formula & space group & lab value & theory & result \\
\hline
Mo$_3$TiC$_2$Ge$_2$ & P3m1, no. 156 & - & r²SCAN & crystal density 7.907 g/cm³; nearest-neighbor distance averaged over all atoms 2.263 angstrom; unit cell dimension a 3.144 angstrom; cell parameter along the c axis 12.39 angstrom; mean bond length between the Mo site and its 3 nearest neighbours 2.129 angstrom \\
Tl$_3$InP$_2$Sb$_2$ & C2, no. 5 & - & r²SCAN & crystal density 6.774 g/cm³; nearest-neighbor distance averaged over all atoms 2.665 angstrom; unit cell dimension a 14.08 angstrom; lattice parameter b 6.349 angstrom; cell parameter along the c axis 6.341 angstrom; β angle of the conventional unit cell 116.6 degrees \\
silver metasilicate (Ag$_2$SiO$_3$) & P2$_1$/c, no. 14 & Ag2SiO3 (orthorhombic, P212121): density 6070 kg/m³ & PBEsol & crystal density 5.959 g/cm³; nearest-neighbor distance averaged over all atoms 1.837 angstrom; unit cell dimension a 6.533 angstrom; lattice parameter b 5.436 angstrom; cell parameter along the c axis 11.17 angstrom; β angle of the conventional unit cell 125.0 degrees \\
Hf$_3$NiN & Cmcm, no. 63 & - & r²SCAN & crystal density 13.06 g/cm³; nearest-neighbor distance averaged over all atoms 2.329 angstrom; unit cell dimension a 3.262 angstrom; lattice parameter b 10.96 angstrom; cell parameter along the c axis 8.654 angstrom; mean bond length between the Hf site and its 2 nearest neighbours 2.258 angstrom \\